Q: What does DFT (r2SCAN) give for the substitutional Ru-S pair (both on Mo sites) in Mo [Im-3m, cubic] (108-site supercell, pair separation 2.44 Å, lattice-site separation 2.73 Å, 3 common host neighbors)?
A: The shortest S-Mo interatomic distance is 2.61 angstrom and the displacement of S from the ideal lattice site is 0.20 angstrom.